r2SCAN meta-GGA gives Zr$_2$NiLaN$_4$ [No. 63] a DOS at E$_F$ of 0.25 per eV per atom.
r2SCAN meta-GGA predicts that PdTh$_2$ [No. 140] has a DOS at E$_F$ of 0.97 per eV per atom.
r2SCAN meta-GGA gives InAu$_4$Mg$_5$ [No. 123] a DOS at E$_F$ of 0.27 per eV per atom.
r2SCAN meta-GGA gives Au$_7$Pd$_5$ [No. 12] a DOS at E$_F$ of 0.40 per eV per atom.
r2SCAN meta-GGA gives CrNbP [No. 62] a DOS at E$_F$ of 0.36 per eV per atom.
r2SCAN meta-GGA gives Ir$_2$MnTi [No. 225] a DOS at E$_F$ of 0.12 per eV per atom.
r2SCAN+U gives W$_4$MgO$_{12}$ [No. 111] a DOS at E$_F$ of 0.13 per eV per atom.
r2SCAN meta-GGA gives Zn$_4$NbZr$_5$ [No. 123] a DOS at E$_F$ of 0.67 per eV per atom.
r2SCAN meta-GGA gives Au$_4$Pd$_3$Sr$_2$ [No. 69] a DOS at E$_F$ of 0.30 per eV per atom.
r2SCAN meta-GGA gives Zn$_5$PdIr$_2$Mg$_2$ [No. 127] a DOS at E$_F$ of 0.39 per eV per atom.
r2SCAN meta-GGA gives La5Ru3Ga2 [I213] a DOS at E$_F$ of 0.69 per eV per atom.
r2SCAN meta-GGA predicts that ZnAgSr$_2$ [No. 11] has a DOS at E$_F$ of 0.67 per eV per atom.
r2SCAN meta-GGA gives Zn$_4$Ag$_5$Sr$_2$ [No. 69] a DOS at E$_F$ of 0.36 per eV per atom.
r2SCAN meta-GGA predicts that HfRh2Au [P4/mmm] has a DOS at E$_F$ of 0.67 per eV per atom.
r2SCAN meta-GGA predicts that IrNi$_3$Y$_2$Ge$_4$ [No. 115] has a DOS at E$_F$ of 0.43 per eV per atom.
r2SCAN meta-GGA predicts that Sn$_2$Al$_2$La$_3$ [No. 71] has a DOS at E$_F$ of 0.41 per eV per atom.